- TlFeO3 in Pnma: r2SCAN+U with spin-orbit coupling θ_cant 0.58 °, weak FM moment per magnetic site 0.047 μ_B